Computed values

We ran DFT (LDA) on Ba₂Sr₂Ti₂Se₅S₃ (#1) (remark: doubtful: it includes the strain energy of another functional's geometry) and found that its enthalpy of mixing ΔH_mix from the P21/m end members BaSrTiS₄ and BaSrTiSe₄ is 0.383 meV atom⁻¹.
We ran WC on BaSrTiSeS3 (P21) (remark: doubtful: it includes the strain energy of another functional's geometry) and found that its enthalpy of mixing ΔH_mix from the P21/m end members BaSrTiS₄ and BaSrTiSe₄ is 9.011 meV atom⁻¹.